Computed values

According to HSE, the (110) surface of magnesium carbodiimide (MgCN2) (space group I-42d, No. 122) (12.6-Å-thick slab) (remark: doubtful: the cells may differ in a second way, such as a distortion that only some of them made, so their differences needn't come from the stated change) has a mean NN distance of 1.412 Å and a separation of the film's two opposite outermost atomic planes of 10.45 Å. According to HSE, a Sb atom occupying a Se lattice site in calcium selenite (CaSeO3) (space group P21/c, No. 14) (1/8 substitution) has a computed largest spacing between adjacent energy levels near the Fermi level of 3.344 eV, a computed gap between the highest occupied and lowest unoccupied levels of 1.748 eV, a total spin magnetic moment of the cell of 1 μB and a highest spin moment of any atom of 0.165 μB.